Be$_{4}$TeO$_{3}$ (No. 38) / TM (remark: doubtful: the cell and its end members may not have kept one structure) / energy of mixing from BeO and BeTe in the P42/mnm structure 596.6 meV/atom